First-principles data

Cr4ZnSnC2 (space group P-6m2) / DFT-PBEsol / total magnetic moment per atom 0.16 μB/atom
orthorhombic ZnSiN2, -1% uniaxial strain along [001] / DFT-HSE06 / calculated band-gap energy 4.96 eV